First-principles data

We ran DFT (r2SCAN) on O-on-As substitution at the Ga-core perfect 60° dislocation of gallium monoarsenide (space group No. 216) (Burgers vector 1/2⟨110⟩, line along ⟨110⟩, glide plane (111), core structure: glide set, with a 5/7 ring and a single period, one defect per 16.0 Å of line) and found that its distance from O to its nearest atom (at the core, charge -1) is 1.90 Å, its Löwdin charge of O (at the core, charge -1) is -0.69 e, its distance of its best site from the core's centre (charge -1) is 3.1 Å and its excess Voronoi volume of its best site in the clean core (charge -1) is -5.9 %.